Simulation summary

2H-TaSe2 (space group P63/mmc) was studied in r²SCAN+rVV10, where its formation energy equals -0.9 eV per atom.

Sc4Ra5O11 (space group Cc) was studied in r2SCAN meta-GGA, where its volume equals 18 Å³ per atom.

Within DFT (PBEsol), Pd8Ca2As (space group P4/mmm) (compare: mixture) is found to have a volume in PBEsol of 16.45 Å³ per atom and a formation energy in PBEsol of -0.514 eV per atom.

Within r2SCAN meta-GGA, Cu3Mg5Sb5(010) surface (space group Imm2) is found to have a surface energy of 0.6 J/m².

ordered GaSb0.25As0.75 (space group Pmn21) was studied in r²SCAN+rVV10, where its density equals 5.44 g/cm³, its energy above competing phases equals 27 meV/atom and its cohesive energy equals 3.37 eV/atom.

TbZrSb (space group I4/mmm) was studied in r²SCAN+rVV10 (remark: 4f moments left out; the magnetic order is undecided), where its net magnetic moment equals 0.0 μB per atom.

Within r²SCAN+rVV10, Sn2GeS6 (space group P-31m) is found to have a volume of 22 Å³ per atom.

Ir Σ5(310) with Ca was studied in PBE, where its boundary energy equals -0.079 J/m², its segregation energy equals -2.42 eV per solute, its embrittling potency equals 1.05 eV per solute and its segregation energy of the least bound solute equals -2.42 eV.

AlScMgO4 (space group P2/m) was studied in r2SCAN meta-GGA, where its density equals 3.54 g/cm³, its energy above competing phases equals 35 meV/atom and its cohesive energy equals 6.35 eV/atom.

PdGdSb2(110) surface (space group P4/nmm) was studied in RPBE, where its adsorption energy of CH3 by RPBE equals 0.84 eV, its adsorption energy of C by RPBE equals 3.68 eV and its adsorption energy of C less that of CH3 by RPBE equals 2.84 eV.

Within r²SCAN+rVV10, AuLuSi (space group P-6m2) is found to have a formation energy of -0.8 eV per atom.

Within PBE, Pt3Ru on Ru(0001) at 250 °C and 100 Pa (remark: counted from water less hydrogen) is found to have an energy of adsorbed O of 1.20 eV.